Calculated properties

Task: estimate the HSE06 ΔSCF on r²SCAN geometries result for the complex formed by Al replacing Ga and Li replacing Ga in β-Ga₂O₃ (charge -2, on the Ga site with 6 O at 1.94 to 2.07 Å, atom: O with 1 Ga at 1.79 Å, 1 Al at 1.80 Å and 1 Li at 2.03 Å, 1.8 Å from the defect) (remark: such values missed their lab check).
Answer: O 1s BE shift referenced to the same crystallographic site in the pristine host -1.77 eV and O 1s XPS chemical shift vs. the mean of all oxygen sites in the defect-free crystal -2.00 eV

Task: estimate the HSE06 result for Ge on Ga's site next to a vacancy of Ga in wurtzite GaN (space group P63mc) (net spin 1 μB at charge -1 and 0 μB at charge -2) (remark: such values missed their lab check).
Answer: energy released on relaxing charge state -1 from the equilibrium geometry of charge state -2 to its own 0.56 eV, Huang–Rhys factor in charge state -1, starting from the geometry of charge state -2 13, effective phonon energy ħΩ in charge state -1, along the -1/-2 configuration coordinate 38 meV, energy released on relaxing charge state -2 from the equilibrium geometry of charge state -1 to its own 0.66 eV, Huang–Rhys factor in charge state -2, starting from the geometry of charge state -1 14 and effective phonon energy ħΩ in charge state -2, along the -1/-2 configuration coordinate 42 meV

Q: What does transition-state theory on r²SCAN+rVV10 with PBEsol's prefactor give for a single Ag atom adsorbed at the B step edge (triangular microfacet) of Zr(0001) (remark: this method missed its lab check on barriers; the slab's magnetism may be an artefact)?
A: The Γ_hop per path for step descent at 25 °C is 5.1 s⁻¹, the Γ_hop per path for step descent at 100 °C is 1000 s⁻¹, the Γ_hop per path for step descent at 250 °C is 430000 s⁻¹ and the Γ_hop per path for step descent at 400 °C is 1.2e+07 s⁻¹.

Task: estimate the r²SCAN+rVV10 result for adsorption structure of GaCl₃ on bare, non-hydroxylated m-HfO₂(1̄11) (associative (non-dissociative) adsorption at 0.76 nm⁻²) (remark: not checked against measurements; counts from the monomer, though the vapour can be largely dimers).
Answer: adsorption energy, negative when adsorption is favourable -3.06 eV

Q: What does r2SCAN give for a Ga atom (bonded to 5 O; 2.46 Å from the defect) at interstitial H (charge +1; as a hydroxyl; nearest metals Ga at 2.4 Å, Ga at 2.5 Å, Ga at 3.2 Å, Ga at 3.2 Å and In at 3.5 Å) in a-In–Ga–Zn–O with cation ratio In:Ga:Zn = 2:3:1 (remark: not checked against measurements; a learned potential made the glass; includes a lasting rearrangement of the glass; without the cell's charged background, about 0.2 eV higher per unit of positive charge; with the core hole its sign may differ)?
A: The Ga 1s binding energy shift without final-state effects, relative to the Ga average in the defect-free film is -0.12 eV and the change in the atom's initial-state Ga 1s binding energy on introducing the defect is 0.13 eV.

Task: estimate the HSE06 result for the near-interface V_Ga-2H complex at Al₂O₃ on GaN(0001) (d = 0.8 Å into GaN, interface 1: Ga-polar GaN(0001)/Al₂O₃) (remark: one site in one model; this method missed its lab check).
Answer: isotropic N-14 hyperfine coupling constant of the atom with the largest spin density, charge state +2 23.8 MHz

Task: estimate the r2SCAN result for an O atom (bonded to 1 In and 3 Zn at 2.03 to 2.17 Å) in amorphous In-Zn-O with In:Zn = 1:2 (pristine, quenched model 5) (remark: such values missed their lab check; a learned potential made the glass; the sign means little, as η is near 1).
Answer: ¹⁷O quadrupole coupling constant (C_Q) 3.23 MHz and ηQ 0.99

Q: What does HSE06 (relaxed in HSE06) give for interstitial hydrogen in amorphous indium tin oxide (In:Sn = 5:1) (Δμ = 0 relative to ½H₂, EF = CBM, sample 4 with 155 atoms) (remark: a learned potential made the glass; the activation energy is too high, to judge by measurements on In-Ga-Zn oxides)?
A: The E_form,min + E_mig (long-range), charge +1 is -0.32 eV.

Task: estimate the r2SCAN result for Sr-doped polar orthorhombic Hf₀.₅Zr₀.₅O₂ (Pca2₁) with Sr on 3.12% of cation sites and charge-compensating vacancies on 1.56% of O sites ((111) epitaxial film, +3% biaxial strain, alloy modeled by one Zr₁₆Hf₁₅SrO₆₃ SQS, polarization reversal of 32 formula units along the lowest path found without constraints) (remark: not checked against measurements; the saddle is unconfirmed).
Answer: activation barrier for ferroelectric switching 9.0 meV per formula unit

Q: What does ωB97M-V//ωB97X-D3(BJ) give for gaseous Ir(vtms) (name: (vinyltrimethylsilane)iridium) (remark: not checked against measurements)?
A: The adiabatic electron affinity (AEA) is 0.75 eV.

Q: What does rev-vdW-DF2 give for the band of the Si-O stretch of OH bonded to Si (mixed with the bend of OH bonded to Si; motion of the slab's own bonds; the lower in wavenumber of 2 such; one mode per cell) at the reacting site after the step O-H* + HfCp2Cl2 → O-Hf(C5H5)2Cl* + HCl on α-cristobalite SiO₂(101) surface with 4.9 single silanol groups per nm² (1.6 nm² supercell) (remark: such values missed their lab check in r2SCAN+rVV10; the product may have lower forms)?
A: The harmonic wavenumber is 867 cm⁻¹.

Task: estimate the r²SCAN+rVV10 result for the etch step *Al + *OH + HF(g) + H2O(g) → *Al-F + H2O(g) + H2O(g) (HF turning OH into H2O, with H2O as the proton's relay) on hydroxylated α-Al₂O₃(0001) surface (15.3 bridging OH/nm²) (surface unit cell of 1.37 nm²).
Answer: zero-point correction to the activation barrier from the adsorbed state -0.02 eV, ZPE correction to the transition-state energy (vs. separated reactants) 0.16 eV and zero-point contribution to E_coads of both molecules before reaction 0.18 eV

Task: estimate the RPBE//r²SCAN+rVV10 result for the reaction AsH3(g) + Cl* → AsH2* + HCl(g) (exchange with a surface group; the molecule's H atom bonds to the surface group's Cl atom, and the rest of the molecule stays on the surface) at a surface In atom at the trench's edge on otherwise clean InAs(001)-β2(2×4) (a neighbouring As bears H, 2.96 nm² cell) (remark: not checked against measurements; the barrier may be largely the molecule's release from another site).
Answer: activation energy from the adsorbed state 1.54 eV, transition-state energy relative to the separated reactants 1.48 eV and ΔE‡_rev (adsorbed products) 0.94 eV

Task: estimate the r²SCAN on HSE06 geometries result for the complex formed by W replacing Hf and a Zr monovacancy in ZrHfO₄ (space group Pc, No. 7) (polar orthorhombic phase, Hf and Zr in alternate (001) planes, charge -1, spin 1/2, about C1 symmetry, nucleus: W with 7 O at 1.82 to 2.38 Å, part of the defect, 4.86 Å from the atom with the most spin) (remark: this charge is never the stable one).
Answer: spin density integrated over the atom's Voronoi cell 0.000 electrons

Q: What does PBE0-D3(BJ)/SMD//B3LYP-D4 give for aqueous Sc-O scission with HCl as the etching species (Sc(OH)F(H₂O)-OSc(OH)₂(H₂O) cluster for Sc₂O₃) (3 extra explicit H2O, [preassociated etchant] = 1 M, via initial coordination of the entering group to the metal) (remark: this method missed its lab check; the change with temperature is unreliable; the metal has fewer neighbors than in many solids, so may react far more easily than its film; the metal may hold too few waters; ωB97M-V's barriers on metals are below measured ones; forms with a further bridge, which can be much lower, were left out)?
A: The log₁₀(k_TST/s⁻¹) per bond (80 °C, [preassociated etchant] = 1 M) is 5.9.

Q: What does transition-state theory on r²SCAN+rVV10 give for a single Mn adatom at an A step (with a square microfacet) of Al(111) (remark: this method missed its lab check on barriers; the adatom is metastable, as it's lower once it enters or rearranges the surface)?
A: The periphery-diffusion hopping rate per path along the foot of the step at 25 °C is 690000 s⁻¹, the periphery-diffusion hopping rate per path along the foot of the step at 100 °C is 1.5e+07 s⁻¹, the periphery-diffusion hopping rate per path along the foot of the step at 250 °C is 5.4e+08 s⁻¹ and the periphery-diffusion hopping rate per path along the foot of the step at 400 °C is 3.9e+09 s⁻¹.

Q: What does r²SCAN-D4//ωB97X-D3(BJ) give for the gas-phase protolysis SiH(N(CH3)2)3 + N2H4 → SiH(N(CH3)2)2(NHNH2) + HN(CH3)2?
A: The ΔrH(298 K) is 0.8 kJ/mol.

Task: estimate the PBEsol on HSE06 geometries result for the complex formed by Si replacing Y and an O monovacancy in cubic Y₂O₃ (net charge 0, electron spin 1/2, host Y site with 6 bonds to O averaging 2.28 Å, symmetry close to C1) (remark: this charge is never the stable one).
Answer: N↑ − N↓ summed over all O atoms 0.29 electrons, N↑ − N↓ summed over all Si atoms 0.37 electrons and N↑ − N↓ summed over all Y atoms 0.34 electrons

Task: estimate the r²SCAN+rVV10 result for one triplet O2 molecule in amorphous MgAl2O4 (at one cell's bottleneck, centred 1.03 Å from the nearest atom of the undisturbed glass, closest contact O to Al 1.90 Å) (remark: not checked against measurements; a learned potential made the glass; bonds of the glass change; the search can miss sites where the gas takes an electron or reacts; for the intact gas, which may also react with the glass; the gas reacts beyond the saddle; the barrier is only a lower bound for its path; the gas is partly an ion, which semilocal DFT favours; some of the gas's spin passes to the glass; a lower path may be missing).
Answer: permeation activation energy EP (maximum along the most favorable pathway through the glass, measured from the free gas) 3.11 eV, energy barrier for diffusion along the easiest path through the glass (highest point minus lowest-energy site) 2.48 eV and ZPE-corrected minus uncorrected permeation barrier 0.05 eV

Task: estimate the r²SCAN+rVV10 result for the band of the antisymmetric C-H stretch of CH3 bonded to N (the 2nd highest in wavenumber of 3 such; 2 modes per cell) at the reacting site after the step Hf(NMe2)4 → Hf(NMe2)3* + NMe2* on p(2×2)-O on Ru(0001) at a quarter monolayer in hcp hollows (1.0 nm² supercell) (remark: not checked against measurements; the product may have lower forms).
Answer: per-cell infrared absorption intensity for light polarized normal to the surface 11 km/mol

Task: estimate the PBEsol result for Mg at the Σ9 (114)[1-10] symmetric tilt grain boundary in bcc W (one solute atom per 0.85 nm²) (remark: only its sign in r2SCAN was checked against measurements).
Answer: change in Griffith work of interfacial separation per solute atom (Rice-Wang, negative if embrittling), solute at the energetically preferred site on either fracture surface -1.41 eV

Q: What does LAK on r²SCAN geometries give for a Ga atom (bonded to 4 O; 2.41 Å from the defect) at interstitial H (charge -1; as a hydroxyl; nearest metals Ga at 2.4 Å, Zn at 2.4 Å, In at 2.7 Å, Ga at 3.0 Å and Ga at 3.0 Å) in amorphous In-Ga-Zn oxide (In:Ga:Zn = 1:3:2) (remark: such values missed their lab check; a learned potential made the glass; metals trap two of the electrons, and in HSE06 such forms are almost never as stable as charge +1)?
A: The quadrupole interaction constant C_Q of the ⁷¹Ga nucleus is 14.1 MHz.

Q: What does HSE06 on r²SCAN geometries give for a Ga atom (bonded to 4 O; 2.76 Å from the defect) at an O vacancy (charge +2; the missing O was bonded to 3 Ga; nearest metals Ga at 2.2 Å, Ga at 2.4 Å, Ga at 2.5 Å, Ga at 2.5 Å and Ga at 2.8 Å) in amorphous Ga-Zn-O with Ga:Zn = 5:1 (remark: such values missed their lab check; a learned potential made the glass; includes a lasting rearrangement of the glass)?
A: The quadrupole interaction constant C_Q of the ⁷¹Ga nucleus is 19.0 MHz.

Task: estimate the r²SCAN+rVV10 result for an O atom (in OH; bonded to H, and to Si of the surface) of reacted H2O (split into OH (on Si) and H (on C)) on unterminated 4H-SiC(112̄0) surface (adsorbed at a surface density of 0.93 × 10¹⁴ per cm²) (remark: other products may be lower).
Answer: length of the O–H bond 0.97 angstrom, d(O–Si_surf) 1.65 angstrom and height above the topmost non-hydrogen atom of the adsorbate-free surface 1.3 angstrom

Task: estimate the PBE0-D3(BJ)//ωB97X-D3(BJ) result for the gas-phase dissociative ionization e⁻ + NbF4(OtBu) → NbF3(OtBu)⁺ + F + 2 e⁻ (remark: not checked against measurements).
Answer: 0 K thermochemical threshold energy 11.99 eV

Q: What does r2SCAN give for an Hf atom occupying an Ru site in amorphous Ru₅₀Ta₅₀ (averaged over the different sites) (remark: this method missed its lab check; a learned potential made the glass; only 1 site gave a value; sites were chosen for an easy hop of the host's atom)?
A: The relative activation energy for vacancy hopping vs Ru (barrier difference less binding) is -0.92 eV.

Task: estimate the HSE06 (partly with r²SCAN force constants) + T-matrix and Boltzmann transport result for H replacing O in baddeleyite (ZrO₂) (3-fold O site, q = -1, 1e20 cm⁻³ defects, no phonon-carrier scattering) (remark: the same calculation in r2SCAN missed its lab check on dopants that give free carriers; the defect's scattering is probably a little low; the change in the bonds probably reaches beyond the atoms calculated; the host's anharmonic force constants fit less well than usual).
Answer: mean defect scattering rate of 1.5 THz phonons 2.4 ns⁻¹, mean defect scattering rate of 2 THz phonons 8.6 ns⁻¹, mean defect scattering rate of 3 THz phonons 64 ns⁻¹, mean defect scattering rate of 4 THz phonons 110 ns⁻¹, mean defect scattering rate of 6 THz phonons 100 ns⁻¹ and mean defect scattering rate of 8 THz phonons 110 ns⁻¹

Q: What does r²SCAN+rVV10 give for the etch step (*Ge)GeCl3 + H(g) → *Ge• + GeHCl3(g) (H• breaking the last Ge-Ge back bond; once the site has reacted with 2 Cl2) on Si0.5Ge0.5(100)-(2×1), with one Cl on each dimer atom (at a site with one Ge that starts bonded to Cl at 2.17, Cl at 2.17, Cl at 2.19 and Ge at 2.57 Å, whose 2.57 Å bond breaks, 1.22 nm² cell) (remark: not checked against measurements; includes the strain of a crowded layer; may include the relief of strain in an etched pit; one random arrangement of the alloy)?
A: The ΔE (separated reactants → separated products) is -2.89 eV, the adsorbed product complex energy with respect to the isolated reactants is -3.24 eV and the desorption energy E_des of the volatile product is 0.35 eV.

Task: estimate the PBEsol ΔSCF on r²SCAN+rVV10 geometries result for a C atom (in C4H13N2Si; bonded to 3 H and N; one of 4 alike) of the adsorbed product of the step Ge-H* + SiH(NMe2)3 → Ge-SiH(NMe2)2* + HNMe2 on H-terminated Ge(100)-(2×1) (one H per dimer atom) (adsorbed at a surface density of 0.78 × 10¹⁴ per cm²) (remark: not checked against measurements; the product may have lower forms).
Answer: C 1s BE shift relative to C coordinated to 3 H and one N in tris(dimethylamino)silane (TDMAS) vapor -1.19 eV

Task: estimate the r2SCAN result for Pd replacing Si in cubic Mo₃Si (space group Pm3̄n, No. 223).
Answer: net Bader charge of palladium -0.98 e, μ(Pd) 0 μB, relaxation volume 3.4 Å3 and closest Pd-Mo contact 2.76 angstrom

Q: What does PBEsol give for polar orthorhombic (Pca21) ZrO₂ with La on 6.25% of the cation sites and H on 3.12% of the anion sites (stress-free, one Zr₃₀La₂O₆₂H₂ SQS, homogeneous ferroelectric reversal along the tetragonal-mediated path) (remark: not checked against measurements)?
A: The activation barrier for ferroelectric switching is 48.6 meV per formula unit, the energy of the switched state relative to the initial state, with the dopant sites unchanged is 33.5 meV per formula unit and the ½ΔP on switching, c-axis component is 48.0 μC cm⁻².

Task: estimate the r²SCAN with half a core hole result for an O atom (neighbours Ga at 1.83 Å (which has 4 O), Ga at 1.92 Å (4 O), Ga at 2.15 Å (5 O)) in a-In–Ga–Zn–O with cation ratio In:Ga:Zn = 1:4:1 (undefected host, quenched structure no. 2, broadening width 1 eV, energies corrected to reproduce the experimental peak in ZnO) (remark: not checked against measurements; a learned potential made the glass).
Answer: O K-edge XAS peak cross-section (1st of 3 peaks) 0.99 Mb, maximum cross-section σ_max of O K-edge absorption peak 2 of 3 1.29 Mb and O K-edge absorption cross section at the 3rd of 3 peaks 0.84 Mb